Relaxed structures from a DFT study of Mg on Zr's site next to Sc on Zr's site in ZrO2 (P21/c)

They can include metastable forms and reference structures, such as a clean host or a free molecule. Learned potentials proposed many of the starting structures, and made any amorphous part.

A periodic cell (MgO96ScZr46, charge -1), relaxed in HSE06:
144
Lattice="-4.2653 -10.3944 -5.2491 4.2653 -10.3944 5.2491 -11.1837 5.1972 5.2491" pbc="T T T"
Zr -3.408 -10.209 -3.762
O -4.94 -9.072 -2.743
O -4.452 -11.721 -2.455
O -4.485 -6.547 -2.512
O -7.746 -9.49 -1.854
O -2.576 -14.675 -1.849
O -2.604 -9.489 -1.847
O -2.632 -4.354 -1.844
Zr -6.046 -10.625 -1.555
Zr -6.056 -5.431 -1.537
Zr -3.81 -13.217 -1.096
Zr -8.959 -8.028 -1.102
Zr -3.808 -8.028 -1.11
O -2.104 -17.263 -0.771
O -7.267 -12.078 -0.785
O -2.11 -12.083 -0.777
O -12.439 -6.875 -0.779
O -7.269 -6.872 -0.765
O -2.103 -6.907 -0.784
O -5.379 -3.923 -0.153
O -0.194 -19.474 -0.084
O -5.385 -14.322 -0.115
O -0.215 -14.304 -0.126
O -10.528 -9.128 -0.123
O -5.384 -9.127 -0.129
O -0.233 -9.117 -0.11
O -0.237 -3.958 -0.113
O -10.517 -3.936 -0.12
O -4.94 -11.663 0.136
O -10.085 -6.47 0.126
O -4.919 -6.441 0.116
O -3.009 -3.391 0.649
O -3.044 -13.906 0.779
O -8.178 -8.713 0.761
O -3.063 -8.687 0.792
O -13.31 -3.54 0.772
O -8.173 -3.529 0.771
Zr -1.323 -17.988 1.085
Zr -6.507 -12.774 1.102
Zr -1.364 -12.757 1.093
Zr -11.664 -7.574 1.099
Zr -6.478 -7.566 1.098
Zr -1.356 -7.566 1.093
Zr -11.647 -2.39 1.101
Zr -6.484 -2.376 1.094
Sc -1.25 -2.427 1.207
Zr -4.253 -15.376 1.528
Zr 0.919 -15.389 1.512
Zr -9.402 -10.158 1.528
Zr -4.273 -10.173 1.521
Zr -9.401 -4.983 1.53
Zr 0.905 -4.973 1.521
Zr -4.193 -4.901 1.468
Zr -4.212 0.198 1.518
Zr 0.846 -10.134 1.588
O -2.551 -16.497 1.848
O -2.593 -11.299 1.839
O -12.853 -6.105 1.845
O -2.53 -6.051 1.806
O -7.704 -0.912 1.85
O -2.512 -0.886 1.783
O -7.713 -11.3 1.861
O -7.738 -6.167 1.905
O -5.818 -14.254 2.506
O -0.663 -14.256 2.488
O -10.965 -9.052 2.503
O -0.713 -9.07 2.486
O -5.83 -9.047 2.508
O -10.959 -3.875 2.51
O -5.801 -3.862 2.476
O -0.637 -3.883 2.542
O -5.82 1.333 2.502
O -0.304 -11.723 2.742
O -5.358 -6.512 2.732
O -0.226 -6.544 2.748
O -5.37 -1.33 2.741
O -5.361 -16.926 2.754
O -10.506 -11.706 2.752
O -5.381 -11.721 2.759
O -10.516 -6.524 2.764
O -10.509 -1.348 2.759
O -3.453 -4.246 3.35
O -8.616 -14.679 3.394
O -3.48 -14.676 3.403
O -3.507 -9.489 3.408
O -8.604 -9.416 3.389
O 1.65 -9.44 3.358
O -8.602 -4.26 3.367
O -8.652 0.922 3.415
O 2.249 -12.056 3.585
Zr -6.943 -15.823 3.725
Zr -12.076 -10.608 3.723
Zr -6.946 -10.612 3.735
Zr -1.816 -10.607 3.736
Zr -12.096 -5.411 3.723
Zr -6.926 -5.415 3.725
Zr -1.77 -5.408 3.722
Zr -12.076 -0.23 3.74
Zr -6.958 -0.206 3.727
Zr 0.432 -13.232 4.063
Zr -4.689 -7.997 4.142
Zr 0.487 -8.032 4.144
Zr -4.689 -2.812 4.143
Zr -9.85 -13.231 4.154
Zr -4.7 -13.217 4.152
Zr -9.842 -7.993 4.184
Zr -9.833 -2.837 4.157
Zr -9.938 2.452 4.163
O -2.989 -6.887 4.444
O -8.149 -12.069 4.479
O -3.006 -12.08 4.481
O -8.151 -1.695 4.483
O -8.222 -6.738 4.668
O -6.275 -9.108 5.15
O -1.111 -9.133 5.12
O -6.25 -3.938 5.11
O -0.64 -11.667 5.348
O -5.8 -6.474 5.34
O -5.807 -11.653 5.38
O -10.947 -11.642 5.365
O -10.972 -6.449 5.395
O -0.67 -6.449 5.38
O -10.947 -1.284 5.381
O -5.811 -1.264 5.375
O -11.018 3.893 5.392
O -9.032 -8.767 6.004
O -3.926 -8.702 6.023
O 1.218 -8.682 6.033
O -9.022 -3.618 6.004
O -3.921 -3.513 6.01
O -9.086 1.696 6.029
Zr -2.216 -7.582 6.347
Zr -7.321 -7.618 6.377
Zr -7.363 -2.387 6.361
Zr -5.123 -10.173 6.8
Zr -5.151 -4.993 6.79
O -8.579 -11.325 7.101
O -3.423 -6.106 7.086
O -8.591 -0.934 7.099
O -8.875 -6.468 7.437
O -6.67 -3.833 7.737
O -6.72 -9.087 7.772
O -6.258 -6.531 7.906
Mg -7.736 -5.204 8.999

A periodic cell (MgO96ScZr46, charge -3), relaxed in HSE06:
144
Lattice="-4.2653 -10.3944 -5.2491 4.2653 -10.3944 5.2491 -11.1837 5.1972 5.2491" pbc="T T T"
Zr -3.403 -10.171 -3.753
O -4.935 -9.075 -2.71
O -4.49 -11.72 -2.477
O -4.439 -6.515 -2.479
O -2.605 -14.682 -1.838
O -7.771 -9.503 -1.817
O -2.59 -9.486 -1.841
O -2.605 -4.32 -1.833
Zr -6.025 -5.425 -1.554
Zr -6.043 -10.6 -1.527
Zr -3.816 -13.211 -1.107
Zr -8.956 -8.012 -1.096
Zr -3.815 -8.019 -1.124
O -2.109 -17.276 -0.799
O -7.255 -12.1 -0.786
O -2.112 -12.085 -0.788
O -12.381 -6.908 -0.799
O -7.249 -6.899 -0.784
O -2.091 -6.912 -0.794
O -0.189 -19.559 -0.097
O -5.381 -14.315 -0.135
O -0.247 -14.326 -0.124
O -10.52 -9.135 -0.124
O -5.39 -9.123 -0.108
O -0.222 -9.129 -0.126
O -0.226 -3.955 -0.124
O -10.512 -3.938 -0.124
O -5.37 -3.926 -0.121
O -4.931 -11.65 0.132
O -10.063 -6.461 0.126
O -4.92 -6.463 0.125
O -3.054 -13.875 0.788
O -8.202 -8.683 0.802
O -3.059 -8.695 0.788
O -13.312 -3.521 0.787
O -8.195 -3.486 0.799
O -3.043 -3.503 0.799
Sc -1.339 -18.016 1.061
Zr -6.5 -12.787 1.098
Zr -1.335 -12.769 1.101
Zr -11.653 -7.572 1.098
Zr -6.489 -7.573 1.097
Zr -1.34 -7.585 1.099
Zr -11.65 -2.38 1.088
Zr -6.476 -2.376 1.091
Zr -1.33 -2.337 1.059
Zr -4.207 -15.391 1.531
Zr 0.875 -15.402 1.517
Zr -9.409 -10.176 1.534
Zr -4.257 -10.171 1.53
Zr -9.4 -4.977 1.527
Zr -4.25 -4.969 1.512
Zr 0.904 -4.967 1.521
Zr -4.238 0.243 1.516
Zr 0.938 -10.172 1.558
O -2.53 -16.469 1.845
O -7.691 -11.286 1.831
O -2.558 -11.295 1.837
O -12.824 -6.091 1.838
O -7.688 -6.083 1.829
O -2.547 -6.097 1.829
O -7.692 -0.884 1.821
O -2.552 -0.891 1.852
O -5.808 -14.258 2.502
O -0.666 -14.253 2.489
O -5.828 -9.057 2.507
O -0.724 -9.063 2.491
O -10.962 -9.045 2.504
O -10.957 -3.857 2.501
O -5.821 -3.867 2.5
O -0.666 -3.861 2.497
O -5.824 1.343 2.501
O -10.513 -11.708 2.748
O -0.225 -11.726 2.744
O -5.365 -6.535 2.744
O -0.217 -6.531 2.74
O -10.507 -1.33 2.748
O -5.356 -16.927 2.751
O -5.37 -11.731 2.753
O -10.497 -6.522 2.751
O -5.378 -1.343 2.751
O -8.625 -14.695 3.418
O -3.482 -14.689 3.427
O -8.643 -9.506 3.419
O -3.507 -9.505 3.421
O 1.609 -9.475 3.388
O -8.637 -4.305 3.418
O -3.493 -4.304 3.412
O -8.649 0.909 3.408
Zr -6.937 -15.808 3.715
Zr -12.088 -10.638 3.746
Zr -6.946 -10.629 3.737
Zr -1.775 -10.603 3.719
Zr -12.087 -5.415 3.72
Zr -6.932 -5.423 3.728
Zr -1.775 -5.417 3.717
Zr -12.083 -0.221 3.723
Zr -6.949 -0.209 3.715
Zr -4.686 -13.213 4.149
Zr 0.495 -8.039 4.15
Zr -9.89 2.442 4.145
Zr -9.905 -13.253 4.174
Zr 0.531 -13.179 4.158
Zr -9.845 -8.017 4.161
Zr -4.706 -8.017 4.158
Zr -9.841 -2.816 4.154
Zr -4.691 -2.823 4.158
O -8.126 -6.919 4.436
O -2.994 -6.899 4.449
O -8.131 -1.699 4.446
O -8.133 -12.108 4.457
O -2.984 -12.093 4.459
O 2.189 -12.116 4.474
O -6.26 -9.144 5.13
O -1.142 -9.125 5.122
O -6.268 -3.936 5.121
O -10.927 -11.653 5.352
O -5.799 -11.663 5.375
O -0.654 -11.645 5.371
O -10.965 -6.471 5.365
O -5.813 -6.46 5.359
O -0.679 -6.438 5.375
O -10.947 -1.272 5.372
O -5.804 -1.264 5.375
O -10.853 3.838 5.469
O -9.095 -8.705 6.038
O -3.938 -8.68 6.039
O 1.179 -8.686 6.045
O -9.076 -3.478 6.026
O -3.938 -3.498 6.04
O -9.056 1.678 6.032
Zr -2.223 -7.564 6.341
Zr -7.399 -7.54 6.386
Zr -7.365 -2.378 6.362
Zr -5.143 -10.159 6.784
Zr -5.18 -4.991 6.816
O -8.596 -6.102 7.028
O -8.569 -11.294 7.078
O -3.417 -6.083 7.078
O -8.576 -0.896 7.084
O -6.675 -3.813 7.732
O -6.725 -9.06 7.757
O -6.205 -6.536 7.968
Mg -7.879 -5.349 8.915

A periodic cell (MgO96ScZr46, charge -1), relaxed in DD-r2SCAN (20.6% exact exchange):
144
Lattice="-4.2734 -10.3983 -5.2344 4.2734 -10.3983 5.2344 -11.1317 5.1992 5.2344" pbc="T T T"
Zr -3.413 -10.219 -3.755
O -4.94 -9.075 -2.732
O -4.44 -11.729 -2.458
O -4.471 -6.553 -2.512
O -2.59 -14.705 -1.825
O -7.743 -9.518 -1.833
O -2.618 -9.516 -1.824
O -2.643 -4.375 -1.822
Zr -6.03 -10.627 -1.551
Zr -6.038 -5.428 -1.535
Zr -3.802 -13.218 -1.095
Zr -8.935 -8.028 -1.102
Zr -3.8 -8.027 -1.109
O -2.083 -17.293 -0.788
O -7.23 -12.104 -0.8
O -2.086 -12.113 -0.796
O -12.39 -6.9 -0.795
O -7.232 -6.898 -0.785
O -2.08 -6.934 -0.801
O -0.199 -19.488 -0.084
O -5.374 -14.332 -0.11
O -0.219 -14.313 -0.12
O -10.503 -9.134 -0.117
O -5.371 -9.135 -0.126
O -0.236 -9.123 -0.105
O -0.242 -3.959 -0.11
O -10.493 -3.941 -0.116
O -5.366 -3.927 -0.148
O -4.914 -11.667 0.127
O -10.045 -6.473 0.118
O -4.893 -6.443 0.108
O -3.001 -3.38 0.657
O -3.046 -13.889 0.795
O -8.162 -8.701 0.771
O -3.065 -8.668 0.809
O -13.283 -3.521 0.787
O -8.158 -3.514 0.781
Zr -1.311 -18.002 1.081
Zr -6.479 -12.786 1.098
Zr -1.35 -12.769 1.089
Zr -11.622 -7.584 1.095
Zr -6.45 -7.576 1.091
Zr -1.344 -7.576 1.089
Zr -11.606 -2.396 1.097
Zr -6.458 -2.384 1.089
Sc -1.239 -2.432 1.199
Zr -4.232 -15.389 1.521
Zr 0.923 -15.402 1.507
Zr -9.367 -10.168 1.522
Zr -4.253 -10.184 1.515
Zr -9.368 -4.992 1.523
Zr 0.908 -4.981 1.516
Zr -4.174 -4.912 1.464
Zr -4.192 0.19 1.512
Zr 0.852 -10.145 1.585
O -2.516 -16.48 1.821
O -7.666 -11.286 1.837
O -2.556 -11.28 1.812
O -12.792 -6.088 1.82
O -2.495 -6.034 1.781
O -7.657 -0.895 1.825
O -2.482 -0.873 1.76
O -7.692 -6.155 1.881
O -5.796 -14.26 2.504
O -0.655 -14.26 2.487
O -10.928 -9.056 2.501
O -0.703 -9.073 2.485
O -5.806 -9.049 2.504
O -10.923 -3.876 2.507
O -5.778 -3.864 2.473
O -0.63 -3.883 2.538
O -5.798 1.333 2.5
O -5.324 -16.937 2.739
O -10.455 -11.715 2.738
O -5.344 -11.728 2.743
O -0.281 -11.732 2.731
O -0.203 -6.55 2.734
O -5.319 -6.516 2.715
O -10.459 -1.351 2.744
O -5.335 -1.334 2.727
O -10.467 -6.529 2.75
O -8.589 -14.705 3.401
O -3.469 -14.705 3.409
O -3.498 -9.518 3.417
O 1.649 -9.47 3.371
O -8.575 -9.436 3.393
O -8.574 -4.278 3.368
O -3.441 -4.269 3.355
O -8.624 0.902 3.421
O 2.28 -12.083 3.561
Zr -6.904 -15.826 3.713
Zr -12.023 -10.61 3.712
Zr -6.906 -10.613 3.723
Zr -1.792 -10.609 3.725
Zr -12.045 -5.409 3.712
Zr -6.886 -5.412 3.712
Zr -1.746 -5.407 3.71
Zr -12.024 -0.226 3.73
Zr -6.92 -0.203 3.716
Zr -9.808 -13.234 4.14
Zr -4.669 -13.22 4.138
Zr 0.45 -13.233 4.055
Zr -4.657 -7.997 4.127
Zr 0.503 -8.033 4.133
Zr -9.787 -2.835 4.142
Zr -4.658 -2.81 4.131
Zr -9.89 2.455 4.149
Zr -9.796 -7.992 4.172
O -8.092 -12.094 4.448
O -2.961 -12.109 4.447
O -2.944 -6.912 4.411
O -8.093 -1.715 4.453
O -8.17 -6.751 4.642
O -6.24 -9.116 5.136
O -1.093 -9.141 5.11
O -6.216 -3.943 5.1
O -0.608 -11.672 5.327
O -10.885 -11.647 5.343
O -5.754 -6.477 5.319
O -5.759 -11.658 5.358
O -10.91 -6.451 5.376
O -0.637 -6.453 5.357
O -10.885 -1.283 5.36
O -5.763 -1.264 5.353
O -10.962 3.897 5.365
O -8.994 -8.753 6.004
O -3.903 -8.686 6.022
O 1.222 -8.664 6.037
O -8.979 -3.609 5.999
O -3.899 -3.496 6.01
O -9.05 1.715 6.03
Zr -2.181 -7.592 6.328
Zr -7.312 -2.396 6.343
Zr -7.273 -7.625 6.361
Zr -5.082 -10.184 6.777
Zr -5.109 -5.001 6.771
O -3.368 -6.09 7.048
O -8.51 -11.31 7.064
O -8.523 -0.918 7.061
O -8.801 -6.453 7.406
O -6.628 -3.838 7.72
O -6.673 -9.091 7.752
O -6.198 -6.537 7.882
Mg -7.68 -5.212 8.976

A periodic cell (MgO96ScZr46, charge -3), relaxed in DD-r2SCAN (20.6% exact exchange):
144
Lattice="-4.2734 -10.3983 -5.2344 4.2734 -10.3983 5.2344 -11.1317 5.1992 5.2344" pbc="T T T"
Zr -3.411 -10.18 -3.742
O -4.94 -9.076 -2.697
O -4.48 -11.727 -2.476
O -4.43 -6.523 -2.48
O -2.623 -14.712 -1.81
O -7.774 -9.532 -1.79
O -2.609 -9.515 -1.813
O -2.622 -4.346 -1.805
Zr -6.031 -10.601 -1.522
Zr -6.013 -5.424 -1.548
Zr -3.811 -13.211 -1.103
Zr -8.937 -8.011 -1.093
Zr -3.811 -8.018 -1.119
O -2.087 -17.309 -0.816
O -7.222 -12.129 -0.802
O -2.092 -12.115 -0.805
O -12.333 -6.935 -0.815
O -7.216 -6.926 -0.8
O -2.072 -6.939 -0.812
O -0.199 -19.568 -0.091
O -5.373 -14.325 -0.127
O -0.253 -14.334 -0.116
O -10.498 -9.141 -0.116
O -5.383 -9.13 -0.1
O -0.23 -9.135 -0.119
O -0.232 -3.959 -0.116
O -10.491 -3.942 -0.117
O -5.363 -3.931 -0.115
O -4.909 -11.654 0.126
O -10.027 -6.461 0.12
O -4.899 -6.465 0.119
O -3.059 -13.858 0.808
O -8.193 -8.664 0.822
O -3.064 -8.675 0.808
O -13.29 -3.499 0.807
O -8.185 -3.465 0.817
O -3.049 -3.478 0.816
Sc -1.329 -18.029 1.06
Zr -6.477 -12.798 1.096
Zr -1.325 -12.78 1.099
Zr -11.615 -7.581 1.097
Zr -6.466 -7.581 1.096
Zr -1.33 -7.594 1.097
Zr -11.612 -2.387 1.086
Zr -6.452 -2.383 1.089
Zr -1.32 -2.342 1.055
Zr -4.19 -15.404 1.526
Zr 0.878 -15.413 1.514
Zr -9.378 -10.186 1.531
Zr -4.241 -10.181 1.527
Zr -9.369 -4.984 1.523
Zr -4.232 -4.976 1.508
Zr 0.905 -4.976 1.518
Zr -4.221 0.238 1.512
Zr 0.942 -10.182 1.555
O -2.498 -16.455 1.819
O -7.646 -11.268 1.808
O -2.527 -11.276 1.813
O -12.766 -6.071 1.814
O -7.642 -6.062 1.805
O -2.515 -6.076 1.803
O -7.646 -0.863 1.797
O -2.522 -0.871 1.829
O -5.789 -14.263 2.501
O -0.66 -14.257 2.49
O -5.81 -9.059 2.508
O -0.718 -9.063 2.492
O -10.93 -9.049 2.505
O -10.925 -3.858 2.5
O -5.802 -3.867 2.5
O -0.662 -3.86 2.496
O -5.806 1.345 2.502
O -5.323 -16.937 2.737
O -10.466 -11.717 2.735
O -5.337 -11.739 2.74
O -0.207 -11.733 2.73
O -10.451 -6.529 2.738
O -5.332 -6.539 2.731
O -0.198 -6.537 2.727
O -10.459 -1.334 2.734
O -5.343 -1.346 2.737
O -8.603 -14.722 3.429
O -3.477 -14.721 3.438
O -8.624 -9.534 3.431
O -3.501 -9.532 3.432
O 1.603 -9.508 3.4
O -8.617 -4.332 3.43
O -3.486 -4.329 3.421
O -8.626 0.885 3.418
Zr -6.902 -15.81 3.705
Zr -12.038 -10.638 3.737
Zr -6.912 -10.63 3.727
Zr -1.755 -10.603 3.71
Zr -12.038 -5.413 3.71
Zr -6.897 -5.421 3.719
Zr -1.754 -5.415 3.707
Zr -12.033 -0.217 3.714
Zr -6.913 -0.206 3.706
Zr -4.658 -13.215 4.138
Zr 0.544 -13.178 4.145
Zr -4.679 -8.016 4.147
Zr 0.511 -8.041 4.14
Zr -9.798 -2.813 4.142
Zr -4.664 -2.82 4.147
Zr -9.846 2.445 4.135
Zr -9.865 -13.255 4.164
Zr -9.802 -8.016 4.15
O -8.078 -12.136 4.427
O -2.942 -12.123 4.427
O 2.219 -12.14 4.438
O -8.067 -6.948 4.403
O -2.953 -6.924 4.418
O -8.074 -1.725 4.413
O -6.231 -9.149 5.124
O -1.126 -9.133 5.116
O -6.238 -3.941 5.114
O -10.87 -11.656 5.334
O -0.624 -11.649 5.35
O -10.905 -6.471 5.346
O -5.768 -6.461 5.34
O -5.755 -11.666 5.354
O -0.648 -6.441 5.354
O -10.89 -1.271 5.351
O -5.76 -1.264 5.355
O -10.797 3.844 5.445
O -9.063 -8.683 6.044
O -3.92 -8.662 6.042
O -9.047 -3.453 6.03
O -3.92 -3.478 6.044
O -9.023 1.7 6.036
O 1.183 -8.666 6.051
Zr -2.191 -7.572 6.324
Zr -7.32 -2.387 6.347
Zr -7.35 -7.55 6.37
Zr -5.103 -10.17 6.765
Zr -5.142 -4.999 6.799
O -8.501 -11.274 7.039
O -8.52 -6.075 6.984
O -3.367 -6.065 7.04
O -8.508 -0.874 7.046
O -6.682 -9.063 7.743
O -6.638 -3.818 7.72
O -6.153 -6.542 7.944
Mg -7.82 -5.348 8.889

A periodic cell (MgO96ScZr46, charge -1), relaxed in r2SCAN:
144
Lattice="-4.2817 -10.4501 -5.2588 4.2817 -10.4501 5.2588 -11.1779 5.2251 5.2588" pbc="T T T"
Zr -3.423 -10.266 -3.774
O -4.957 -9.12 -2.747
O -4.448 -11.789 -2.47
O -4.481 -6.588 -2.522
O -2.598 -14.783 -1.828
O -7.768 -9.569 -1.836
O -2.626 -9.568 -1.827
O -2.651 -4.403 -1.824
Zr -6.047 -10.685 -1.556
Zr -6.056 -5.46 -1.54
Zr -3.816 -13.289 -1.102
Zr -8.967 -8.073 -1.109
Zr -3.814 -8.072 -1.115
O -2.088 -17.383 -0.796
O -7.255 -12.168 -0.808
O -2.092 -12.177 -0.806
O -2.086 -6.972 -0.81
O -12.433 -6.938 -0.803
O -7.255 -6.937 -0.794
O -5.387 -3.946 -0.151
O -0.204 -19.586 -0.086
O -5.397 -14.404 -0.112
O -0.224 -14.385 -0.122
O -10.543 -9.18 -0.119
O -5.394 -9.181 -0.128
O -0.241 -9.168 -0.108
O -10.534 -3.962 -0.118
O -0.247 -3.978 -0.111
O -4.929 -11.724 0.128
O -10.077 -6.505 0.12
O -4.907 -6.473 0.111
O -3.01 -3.392 0.663
O -3.059 -13.954 0.805
O -8.192 -8.741 0.78
O -3.078 -8.707 0.819
O -13.333 -3.536 0.797
O -8.189 -3.527 0.791
Zr -1.315 -18.087 1.088
Zr -6.501 -12.845 1.105
Zr -1.355 -12.827 1.096
Zr -11.663 -7.616 1.103
Zr -6.472 -7.609 1.098
Zr -1.349 -7.608 1.096
Zr -11.647 -2.404 1.104
Zr -6.479 -2.391 1.096
Sc -1.241 -2.439 1.207
Zr -4.251 -15.461 1.527
Zr 0.922 -15.474 1.512
Zr -9.404 -10.214 1.527
Zr -4.273 -10.23 1.52
Zr -9.405 -5.012 1.528
Zr 0.908 -5.001 1.521
Zr -4.19 -4.929 1.467
Zr -4.209 0.195 1.517
Zr 0.848 -10.189 1.59
O -2.526 -16.558 1.824
O -7.695 -11.34 1.841
O -2.567 -11.332 1.815
O -12.84 -6.114 1.823
O -2.506 -6.06 1.784
O -7.686 -0.896 1.828
O -2.492 -0.876 1.765
O -7.721 -6.181 1.884
O -5.823 -14.33 2.514
O -0.664 -14.33 2.497
O -10.974 -9.101 2.511
O -5.834 -9.093 2.514
O -0.714 -9.116 2.496
O -10.968 -3.895 2.517
O -5.805 -3.882 2.483
O -0.639 -3.9 2.548
O -5.824 1.34 2.51
O -0.282 -11.79 2.744
O -0.204 -6.583 2.748
O -5.338 -6.549 2.73
O -5.354 -1.341 2.741
O -5.343 -17.022 2.753
O -10.492 -11.775 2.751
O -5.363 -11.788 2.757
O -10.505 -6.564 2.764
O -10.496 -1.36 2.758
O -8.625 -14.782 3.422
O -3.486 -14.782 3.431
O -3.516 -9.57 3.438
O -8.61 -9.487 3.414
O 1.649 -9.522 3.393
O -8.609 -4.304 3.39
O -3.458 -4.293 3.375
O -8.66 0.903 3.442
O 2.292 -12.154 3.574
Zr -6.932 -15.911 3.732
Zr -12.069 -10.668 3.732
Zr -6.933 -10.671 3.743
Zr -1.802 -10.666 3.745
Zr -12.09 -5.441 3.732
Zr -6.913 -5.445 3.731
Zr -1.755 -5.438 3.73
Zr -12.069 -0.233 3.749
Zr -6.948 -0.208 3.735
Zr 0.447 -13.302 4.07
Zr -4.68 -8.042 4.144
Zr -4.681 -2.828 4.147
Zr -9.849 -13.305 4.158
Zr -4.694 -13.291 4.155
Zr 0.497 -8.078 4.15
Zr -9.839 -8.038 4.189
Zr -9.829 -2.853 4.159
Zr -9.934 2.463 4.166
O -2.96 -6.949 4.427
O -8.126 -12.157 4.464
O -2.977 -12.173 4.462
O -8.127 -1.727 4.468
O -8.204 -6.79 4.659
O -1.106 -9.188 5.134
O -6.247 -3.964 5.122
O -6.272 -9.162 5.159
O -5.778 -6.508 5.347
O -10.927 -11.704 5.369
O -5.783 -11.716 5.384
O -0.614 -11.73 5.353
O -10.954 -6.481 5.401
O -0.643 -6.484 5.384
O -10.927 -1.288 5.386
O -5.787 -1.27 5.379
O -11.011 3.918 5.389
O -9.035 -8.795 6.038
O -9.02 -3.622 6.033
O -3.921 -3.511 6.043
O -3.925 -8.726 6.055
O 1.219 -8.704 6.07
O -9.091 1.728 6.064
Zr -7.303 -7.66 6.393
Zr -2.194 -7.625 6.36
Zr -7.344 -2.402 6.374
Zr -5.109 -10.23 6.806
Zr -5.137 -5.021 6.799
O -8.549 -11.363 7.092
O -3.389 -6.117 7.076
O -8.562 -0.919 7.089
O -8.839 -6.474 7.423
O -6.709 -9.137 7.788
O -6.667 -3.859 7.755
O -6.226 -6.569 7.922
Mg -7.717 -5.243 9.016

A periodic cell (MgO96ScZr46, charge -3), relaxed in r2SCAN:
144
Lattice="-4.2817 -10.4501 -5.2588 4.2817 -10.4501 5.2588 -11.1779 5.2251 5.2588" pbc="T T T"
Zr -3.421 -10.227 -3.761
O -4.957 -9.12 -2.713
O -4.489 -11.786 -2.488
O -4.442 -6.558 -2.493
O -2.63 -14.79 -1.814
O -7.798 -9.581 -1.795
O -2.616 -9.566 -1.817
O -2.629 -4.372 -1.809
Zr -6.03 -5.455 -1.554
Zr -6.048 -10.658 -1.527
Zr -3.825 -13.282 -1.111
Zr -8.969 -8.055 -1.1
Zr -3.825 -8.062 -1.127
O -2.092 -17.399 -0.823
O -7.246 -12.192 -0.811
O -2.097 -12.179 -0.814
O -12.376 -6.972 -0.823
O -7.24 -6.963 -0.808
O -2.078 -6.977 -0.821
O -0.204 -19.666 -0.094
O -5.395 -14.397 -0.128
O -0.257 -14.407 -0.117
O -10.538 -9.187 -0.118
O -5.405 -9.176 -0.103
O -0.234 -9.182 -0.12
O -10.532 -3.962 -0.119
O -5.386 -3.952 -0.116
O -0.236 -3.978 -0.118
O -4.923 -11.711 0.127
O -10.06 -6.493 0.122
O -4.913 -6.496 0.12
O -3.071 -13.924 0.816
O -8.223 -8.705 0.829
O -3.076 -8.715 0.816
O -13.339 -3.513 0.817
O -8.215 -3.48 0.826
O -3.061 -3.492 0.825
Sc -1.332 -18.113 1.068
Zr -6.499 -12.857 1.103
Zr -1.33 -12.84 1.107
Zr -11.655 -7.614 1.104
Zr -6.488 -7.614 1.103
Zr -1.335 -7.627 1.104
Zr -11.652 -2.393 1.094
Zr -6.474 -2.391 1.096
Zr -1.325 -2.349 1.061
Zr -4.209 -15.476 1.531
Zr 0.876 -15.485 1.519
Zr -9.415 -10.232 1.536
Zr -4.259 -10.227 1.532
Zr -9.406 -5.004 1.528
Zr -4.252 -4.996 1.513
Zr 0.904 -4.996 1.523
Zr -4.24 0.244 1.518
Zr 0.94 -10.228 1.559
O -2.509 -16.535 1.823
O -7.676 -11.322 1.812
O -2.538 -11.329 1.816
O -12.813 -6.098 1.818
O -7.672 -6.09 1.809
O -2.526 -6.103 1.807
O -7.675 -0.864 1.801
O -2.533 -0.872 1.833
O -5.817 -14.333 2.512
O -0.669 -14.327 2.501
O -10.976 -9.094 2.516
O -5.837 -9.104 2.518
O -0.727 -9.108 2.503
O -10.97 -3.877 2.511
O -5.829 -3.886 2.511
O -0.671 -3.878 2.506
O -5.833 1.352 2.512
O -10.503 -11.778 2.749
O -0.208 -11.792 2.744
O -5.351 -6.573 2.745
O -0.199 -6.571 2.742
O -10.497 -1.342 2.748
O -5.343 -17.022 2.751
O -5.356 -11.798 2.753
O -10.488 -6.562 2.752
O -5.362 -1.353 2.751
O -8.639 -14.798 3.449
O 1.605 -9.559 3.421
O -3.503 -4.353 3.442
O -8.662 0.887 3.439
O -3.493 -14.797 3.458
O -8.659 -9.584 3.451
O -3.517 -9.582 3.453
O -8.652 -4.356 3.451
Zr -6.93 -15.893 3.725
Zr -6.939 -10.688 3.747
Zr -1.763 -10.661 3.73
Zr -6.924 -5.453 3.738
Zr -12.084 -5.444 3.73
Zr -1.763 -5.447 3.726
Zr -12.079 -0.223 3.734
Zr -6.941 -0.212 3.725
Zr -12.083 -10.696 3.756
Zr -9.907 -13.325 4.182
Zr -4.682 -13.285 4.155
Zr 0.54 -13.248 4.163
Zr -9.845 -8.061 4.167
Zr -4.702 -8.061 4.164
Zr 0.506 -8.086 4.157
Zr -9.841 -2.832 4.159
Zr -4.687 -2.839 4.164
Zr -9.889 2.453 4.151
O -8.113 -12.199 4.444
O -2.958 -12.186 4.443
O -8.102 -6.985 4.42
O -2.969 -6.961 4.434
O -8.108 -1.736 4.43
O 2.222 -12.202 4.454
O -6.264 -9.195 5.147
O -1.139 -9.179 5.139
O -6.27 -3.962 5.138
O -10.912 -11.715 5.361
O -5.778 -11.723 5.38
O -0.63 -11.706 5.376
O -10.948 -6.503 5.372
O -5.792 -6.493 5.367
O -0.654 -6.473 5.38
O -10.932 -1.276 5.377
O -5.784 -1.269 5.381
O -10.841 3.867 5.467
O -9.103 -8.724 6.076
O -3.941 -8.703 6.074
O 1.184 -8.707 6.082
O -9.087 -3.468 6.063
O -3.942 -3.493 6.077
O -9.064 1.712 6.07
Zr -7.383 -7.584 6.4
Zr -2.205 -7.605 6.356
Zr -7.352 -2.394 6.378
Zr -5.131 -10.216 6.795
Zr -5.171 -5.019 6.828
O -8.561 -6.103 7.015
O -8.54 -11.327 7.068
O -3.389 -6.092 7.069
O -8.547 -0.876 7.075
O -6.718 -9.106 7.778
O -6.678 -3.839 7.757
O -6.185 -6.572 7.984
Mg -7.854 -5.378 8.93
